{"formula": "CuV₂Te₄", "sg": "Pm", "case": "(1 0 1̄)-oriented surface", "xc": "r²SCAN+rVV10", "specific surface energy [J m-2]": 0.51}